- interstitial Ga near the interface of amorphous SiO2 on amorphous InGaZnO4 (model 2), 0.9 Å into the amorphous InGaZnO4 from interface 2, bonded to 5 O at charge +3, bonded to 3 O + 1 Si at charge +1: r2SCAN (remark: one site in one model; a metastable level in HSE06; the glass itself may hold the carrier; includes a wider rearrangement of the stack; not converged with the cell's size; its depth differs with its charge; the same calculation in HSE06 missed its lab check) transition level above valence band of amorphous InGaZnO4 (+2/+1) 0.16 eV
- aluminum substituting for gallium near the interface of amorphous Al2O3 on amorphous InGaZnO4, at a depth of 2.2 Å in amorphous InGaZnO4 from interface 1, 5-fold coordinated by O: HSE06 (remark: one site in one model; includes a wider rearrangement of the stack; involves a charge at which the stack's own anions bond to each other; this method missed its lab check) transition level above valence band of amorphous InGaZnO4 (+2/0) 1.39 eV, transition level below conduction band of amorphous InGaZnO4 (+2/0) 1.24 eV, transition level above valence band of amorphous Al2O3 (+2/0) 0.98 eV, transition level below conduction band of amorphous Al2O3 (+2/0) 4.46 eV
- O vacancy with added H near the amorphous HfO2/amorphous InGaZnO4 interface, distance from interface 2 into the amorphous InGaZnO4: 2.0 Å: r2SCAN (remark: one site in one model; a metastable level in HSE06; the glass itself may hold the carrier; the passivant doesn't stay bonded at the defect; its depth differs with its charge; the same calculation in HSE06 missed its lab check) transition level above valence band of amorphous InGaZnO4 (+2/+1) 1.33 eV